Simulation summary

When Cd4Mg4SSe4Te3 (P1) is calculated with DFT-HSE06, the computed energy band gap is 0.59 eV. We ran DFT-r2SCAN on CrCuS3Sr (P21/m) (↑↑↓↓) and found that its maximum local spin moment is 2.717 μ_B and its energy relative to the ferromagnetically initialized state is 38.66 meV per Cr atom. When Ag2HgS2SiTe2 (C2) is calculated with DFT-PBEsol, the volume is 25.5 A^3/atom. We ran PET-OMat-S (machine-learned potential) on CrMg3 (I4/mmm) and found that its volume is 20.4 A^3/atom. When TiPd2Ag4 (C2/m) (-0.5% uniaxial strain along [010]) is calculated with DFT-r2SCAN, the length of lattice vector a is 9.578 Å, the unit-cell parameter b is 3.707 Å, the lattice constant c is 6.484 Å, the mass per unit volume is 10.05 g/cm3, the mean nearest-neighbour (NN) spacing is 2.713 Å and the shortest bond length from Pd to its first coordination sphere is 2.646 Å. We ran DFT-r2SCAN on BiLi2O6Ta (R3) (+1.5% [0001]/[11-20] shear strain) and found that its mean nearest-neighbour (NN) spacing is 1.972 Å, its shortest bond length from Ta to its first coordination sphere is 1.943 Å and its longest Ta–neighbour distance in the first coordination sphere is 2.045 Å. When BiCs2I6In (Fm-3m) is calculated with GW (G₀W₀@r²SCAN), the computed min. direct gap is 0.963 eV. When MnPtSSe3 (Pm) (ferromagnetic alignment) is calculated with optB86b-vdW, the volume is 19.9 A^3/atom. When MgMnRu2 (R-3m) is calculated with AM05 (remark: doubtful: it includes the strain energy of another functional's geometry), the formation enthalpy is 0.21 eV/atom. We ran MS0 on BGaZr2 (R-3m) (ε_biax = +1% in the (11-20) plane) and found that its computed energy band gap is 0.00 eV. We ran DFT-PBEsol on AsB2KO6 (R-3) (at the lattice parameters of KB2SbO6) (remark: doubtful) and found that its hole conductivity effective mass (directional harmonic mean) is 3.318 m_e. We ran DFT-HSE06 on Fe2Ge3Mn (Cmmm) and found that its computed energy band gap is 0.00 eV. We ran PET-MAD-S 1.6 (machine-learned potential) on K2S4SrZn2 (C2/m) (remark: without LO-TO splitting) and found that its highest phonon wavenumber at q = 0 (without LO–TO splitting) is 323 1/cm. When Ti4TaC5 (I4/m) (at 10 GPa) is calculated with r²SCAN+SOC, the volume is 10.0 A^3/atom. When MgAl2P2 (P63/mmc) is calculated with DFT-HSE06, the computed energy band gap is 0.28 eV. When Al2Co4CrFe (R-3m) is calculated with AM05 (remark: doubtful: it includes the strain energy of another functional's geometry), the formation enthalpy is -0.29 eV/atom. We ran optB88-vdW on CdF6K2Zn (Fm-3m) and found that its volume is 15.4 A^3/atom. When GePb4S2Se3 (R-3m) is calculated with PET-OMat-S (machine-learned potential), the formation enthalpy is -0.48 eV/atom. We ran DFT-PBEsol on B2F2O3Sn (P31m) and found that its static relative permittivity is 12.1. We ran WC on Ga2Al3As4Sb (Imm2) and found that its computed min. direct gap is 0.770 eV. We ran DFT-PBEsol on ordered AlP0.5As0.5 (R3m) (ε_biax = -1.6% in the (10-10) plane) and found that its volume is 21.2 A^3/atom. We ran DFT (LDA) on Au2HgSnS2Te2 (Fmm2) (remark: doubtful: it includes the strain energy of another functional's geometry) and found that its formation enthalpy is -0.09 eV/atom. Experiment gives OSn (tP4, P4/nmm) a density of 6.45 g/cm³. We ran r²SCAN+rVV10 on OSn (Pnma) and found that its mass per unit volume is 5.849 g/cm3, its mean nearest-neighbour (NN) spacing is 2.120 Å, its length of lattice vector a is 11.76 Å, its unit-cell parameter b is 3.327 Å, its lattice constant c is 3.910 Å and its avg. NN distance at the Sn site (3 neighbors) is 2.134 Å. When ordered Tl2S0.5Se0.5 (C2/m) is calculated with DFT (LDA), the electronic density of states near the Fermi level (within about 0.2 eV) is 0.094 states/eV per atom. When Pb4Sn3Te7 (R3m) is calculated with DFT-r2SCAN (remark: doubtful), the electron effective mass m* is 0.15 m_e. We ran MACE-MPA-0 (machine-learned potential) on Ba2CoCuN (P4/mmm) and found that its B_0 is 46 GPa. We ran GLLB-SC on orthorhombic OPb (external pressure of 4 GPa) and found that its electron effective mass m* is 0.30 m_e. We ran DFT-r2SCAN on C4Nb2WZr (C2/m) and found that its volume is 11.4 A^3/atom. We ran DFT-PBEsol on CHf4NSi2 (P-3m1) and found that its volume is 14.8 A^3/atom. We ran rVV10 on CoIr2Pt (P4mm) (spiral order, spins rotating in 90° steps) and found that its magnetization M is 0.00 μB per atom. We ran DFT-PBEsol on CdZn3S4 (P-4m2) and found that its Hill-averaged shear modulus G_H is 28.90 GPa, its Young's modulus E in the Hill approximation is 76.75 GPa, its c11 is 120.8 GPa, its c12 is 37.69 GPa and its c13 is 62.94 GPa. When LaCo2SiN (Cmcm) (on the lattice of LaMn2SiN) is calculated with DFT-PBEsol (remark: doubtful: two programs disagree under PBEsol), the maximum local spin moment is 0.379 μ_B.